Calculated properties

## reaction Ru(dmbd)(CO)3(g) + 4 chd(g) → Ru(s) + 2/3 dmbd(g) + 14/3 C6H6(g) + 1/3 CH3CCH(g) + 3 H2O(g), chd: 1,3-cyclohexadiene, dmbd: 2,3-dimethylbutadiene
r2SCAN+rVV10//rev-vdW-DF2 results
remark: this method missed its lab check, putting depositions too far uphill
reaction energy (electronic): -2.20 eV
Gibbs reaction energy at 200 °C, all gases at 1 bar each: -4.50 eV
Gibbs reaction energy at 300 °C, all gases at 1 bar each: -4.95 eV
Gibbs reaction energy at 400 °C, all gases at 1 bar each: -5.39 eV

## MoF5(g) + 5/2 H2O(g) → Mo(s) + 5/4 O2(g) + 5 HF(g)
optB88-vdW//rev-vdW-DF2 results
remark: this method missed its lab check, putting depositions too far uphill
reaction energy (electronic): 6.99 eV
Gibbs reaction energy at 200 °C, all gases at 1 bar each: 5.27 eV
Gibbs reaction energy at 300 °C, all gases at 1 bar each: 4.94 eV
Gibbs reaction energy at 400 °C, all gases at 1 bar each: 4.61 eV

## the reaction Rh(C2H4)2Cp(g) + 23/2 H2(g) → Rh(s) + 9 CH4(g)
r2SCAN+rVV10//rev-vdW-DF2 results
remark: this method missed its lab check, putting depositions too far uphill
reaction energy (electronic): -11.52 eV
Gibbs reaction energy at 200 °C, all gases at 1 bar each: -8.21 eV
Gibbs reaction energy at 300 °C, all gases at 1 bar each: -7.87 eV
Gibbs reaction energy at 400 °C, all gases at 1 bar each: -7.50 eV